Q: What does PBEsol on r2SCAN+rVV10 geometries give for a short-circuited W(110)/Hf₀.₅Zr₀.₅O₂(001)/W(110) capacitor with a polar Pca2_1 film (8 cation planes thick, ordered alloy, bcc W strained to fit the film, single domain, polarization counted from cubic fluorite, with Si in place of all the outermost cations at its top interface) (remark: not checked against measurements; an interface reacted)?
A: The polarisation-induced change in mean electron barrier Δφn (both interfaces, up state minus down state) is -0.51 eV.

Q: What does ωB97X-D3(BJ) give for the transition state of the gas-phase abstraction Co(tmeda)Cl2 + CH3 → Co(CH3N(CH2)CH2CH2N(CH3)CH3)Cl2 + CH4 (triplet path; tmeda: tetramethylethylenediamine) (remark: spin-contaminated)?
A: The modulus of the imaginary frequency ω‡ is 1850 1/cm, the net Hirshfeld charge on the first reactant moiety is 0.00 e and the spin density summed over the first reactant's atoms is 2.49.

Task: estimate the HSE06 on r2SCAN geometries result for an In atom (bonded to 6 O; 3.47 Å from the defect) at interstitial H (charge -1; as a hydroxyl; nearest metals Ga at 2.3 Å, Ga at 2.4 Å, In at 2.5 Å, Ga at 2.6 Å and In at 2.9 Å) in amorphous In-Ga-Zn oxide (In:Ga:Zn = 1:2:1) (remark: such values missed their lab check, which had only other elements; a learned potential made the glass; metals trap two of the electrons, and in HSE06 such forms are almost never as stable as charge +1; includes a lasting rearrangement of the glass).
Answer: ¹¹⁵In NQCC (C_Q) 296 MHz

Task: estimate the ωB97X-D3(BJ) result for the reactant complex of the gas-phase protolysis MoCl4 + PH3 → Mo(PH2)Cl3 + HCl (triplet).
Answer: relative entropy at 298 K and 1 bar (vs. separated reactants) -145.4 J/(mol K), net Hirshfeld charge on the first reactant moiety -0.23 e and spin density summed over the first reactant's atoms 1.96

Task: estimate the r2SCAN+rVV10 result for the ligand transfer F* + CCl4 → Cl* + CFCl3, which hands Cl to a top Si atom (originally bonded to 3 O and 1 F) on amorphous-phase SiO₂, θ(F) = 4.1 nm⁻² (1.45 nm² surface cell) (remark: one patch of a glass that a learned potential made; the surface is metastable, as it has a lower form).
Answer: r(Cl–Si) for the newly formed bond, product 2.01 Å

Task: estimate the HSE06 result for interstitial Mg in InAl3As4 (P-43m) (an ordered alloy) (remark: the guest may have taken a host atom's site).
Answer: Mg–As nearest-neighbour bond length for charge 0 2.44 Å

Q: What does optB88-vdW//rev-vdW-DF2 give for TiF₃(ads) on Ti₅Si₃(0001) with Si/Ti termination (remark: the same calculation in rev-vdW-DF2 missed its lab check on binding energies; the program warned about an electronic state)?
A: The Gibbs adsorption energy within the harmonic approximation at 200 °C and 10 Pa is -2.14 eV, the Gibbs adsorption energy within the harmonic approximation at 300 °C and 10 Pa is -1.85 eV and the Gibbs adsorption energy within the harmonic approximation at 400 °C and 10 Pa is -1.57 eV.

Task: estimate the r2SCAN+rVV10 result for an O atom (in C6H15O3Ti; bonded to C and Ti; one of 2 alike) of the adsorbed product of the step O-H* + Ti(OEt)4 → O-Ti(OEt)3* + EtOH on hydroxylated (001) surface of anatase TiO₂ with 4.7 terminal OH groups per nm² (surface concentration Γ = 0.78 nm⁻²) (remark: the real surface's full reconstruction is left out; the product may have lower forms).
Answer: d_O-C 1.41 Å, d_O-Ti 1.78 Å and perpendicular height above the outermost heavy atom of the adsorbate-free substrate 2.3 Å